Formula	Space group	Theory	Formation energy per atom [eV per atom]
Na$_{2}$Ta$_{3}$S$_{6}$	No. 155	DFT (r2SCAN)	-1.38
MgTiTaCuAl$_{4}$	No. 25	DFT (r2SCAN)	-0.26
KIr2O4	P21/m	DFT (r2SCAN)	-1.03
CuAuAl$_{2}$O$_{4}$	No. 187	r2SCAN+U	-2.27
BaSr$_{3}$OTe$_{3}$	No. 129	DFT (r2SCAN)	-2.17
LaPa7O19	R3m	DFT (r2SCAN)	-3.86
MgBe$_{2}$As$_{2}$	No. 164	HSEsol	-0.45
Sc$_{3}$Hf$_{2}$Ti$_{2}$Ge$_{2}$N$_{10}$	No. 164	r2SCAN+rVV10	-1.63